r²SCAN+D4 run on ordered InP0.75As0.25 (space group R3m, no. 160) (remark: doubtful: it includes the strain energy of another functional's geometry) finished: E_f = -0.4 eV atom⁻¹
DFT (PBEsol) run on Ag2RaS4Sn (space group I222, no. 23) finished: E_f = -0.8 eV atom⁻¹
DFT (r2SCAN) run on Br4Cl2Rb2Tc (space group I4/mmm, no. 139) finished: E_f = -1.3 eV atom⁻¹
hybrid DFT (HSE06) run on Mo2Pt5Rh2 (space group C2/m, no. 12) (remark: doubtful: it includes the strain energy of another functional's geometry) finished: E_f = -0.3 eV atom⁻¹
PET-MAD-S 1.6 (machine-learned potential) run on Mg3RhGa2 (space group Immm) (remark: doubtful: it relaxed to a cell whose proportions differ from the given one's by over 8%) finished: E_f = -0.4 eV atom⁻¹
r²SCAN+D3(BJ)-ATM run on Ac2AsLi6P3 (space group Cm, no. 8) finished: E_f = -1.2 eV atom⁻¹
rev-vdW-DF2 run on MoOICl3 (space group P1) finished: E_f = -1.2 eV atom⁻¹
MACE-MPA-0 (machine-learned potential) run on Cr6MoTi4W (space group I4/mmm, no. 139) finished: E_f = 0.0 eV atom⁻¹
PET-OMat-S (machine-learned potential) run on As8GeHg2Mg2Pb3 (space group C2, no. 5) finished: E_f = 0.0 eV atom⁻¹
DFT (PBEsol) run on MgPd5Ag4 (space group P4/mmm) finished: E_f = -0.2 eV atom⁻¹
rVV10 run on Al2S3 (space group Cmc21, no. 36) finished: E_f = -1.2 eV atom⁻¹; vs observed: Al2S3 (P61): formation enthalpy = -172.9 kcal/mol (298 K, combustion microbomb calorimetry)
OFR2 run on O2W (space group Fm-3m, no. 225) (remark: doubtful: it includes the strain energy of another functional's geometry) finished: E_f = -1.5 eV atom⁻¹; vs observed: O2W (P21/c): formation enthalpy = -590 kJ/mol (298 K)
r²SCAN+SOC run on Pd3Pt2Zn2 (space group C2/m, no. 12) (remark: doubtful: it includes the strain energy of another functional's geometry) finished: E_f = -0.4 eV atom⁻¹
optPBE-vdW run on Br4Pb6SeTe3 (space group P1, no. 1) (remark: doubtful: it includes the strain energy of another functional's geometry) finished: E_f = -0.8 eV atom⁻¹
hybrid DFT (HSE06) run on CaMgP (space group I4/mmm, no. 139) (remark: doubtful: it includes the strain energy of another functional's geometry) finished: E_f = -0.9 eV atom⁻¹
hybrid DFT (HSE06) run on InS3Y4 (space group I4/mmm, no. 139) finished: E_f = -1.8 eV atom⁻¹